Simulation summary

When Cu6InO8 (space group Fm-3m) is calculated with rMS-RPBEl (remark: doubtful: it includes the strain energy of another functional's geometry), the energy of formation is -0.58 eV per atom.

When MnPd4Zn3 (space group Pmmm) is calculated with r2SCAN+rVV10, the density of states within about 0.4 eV of the Fermi level is 0.248 states/eV per atom, the spin polarisation near the Fermi level is -15.89 % and the largest spin moment on one atom is 4.242 μB.

When a (111)-cut slab of DyAl3 (roughly 7 angstroms thick) is calculated with DFT-PBEsol, the density of states within about 0.2 eV of the Fermi level is 2.150 states/eV per atom and the largest spin moment on one atom is 4.799 μB.

We ran DFT-HSE06 on the (101) surface of Co8Al (space group I4/mmm) (9.4 Å film) and found that its net moment is 1.67 μB per atom.

We ran N12 on As substituting for O (2-fold site) in MgV2O6 (space group C2/m) (1 in 36) and found that its net spin moment of the cell is 1 μB and its largest spin moment on one atom is 0.278 μB.

When Ca4BiTe2Br (space group I4/mmm) is calculated with PET-OMAD-S (machine-learned potential), the lowest optical phonon at the zone centre (negative if imaginary) is 48.06 cm⁻¹.

When a neutral vacant platinum site (Vac_Pt) (next to 2 Ir and 10 Pt) in IrPt7 (space group Fm-3m) (32-atom host supercell) is calculated with DFT-PBEsol, the density of states within about 0.4 eV of the Fermi level is 1.426 states/eV per atom.

We ran PET-OMat-S (machine-learned potential) on TiNbMo4 (space group Cmmm) (remark: without LO-TO splitting) and found that its top optical phonon is 254 cm⁻¹.

When WGe2 (space group I4/mmm) is calculated with r2SCAN+SOC, the volume is 15.1 Å³ per atom.

We ran r2SCAN+D3(BJ)-ATM on a sheet of Mo2S3Se (space group Pmc21) (2 layers) (remark: doubtful) and found that its electron affinity is 4.86 eV.

We ran DFT-r2SCAN on Hg2ZnSTe2 (100) (space group I-4m2) (6.5 Å thin film) and found that its calculated band gap is 0.98 eV.

We ran DFT-r2SCAN on a (001) film of CaSn2Te3 (about 13 Å thick ({110} on the underlying cubic axes), with Se for the outermost Te) and found that its calculated band gap is 0.94 eV.